Calculated properties

GGA-PBEsol run on NiCuAl₂ (space group Fm3̄m) finished: frequency of the lowest Γ-point optical mode (negative values denote imaginary frequencies) = 142.0 1/cm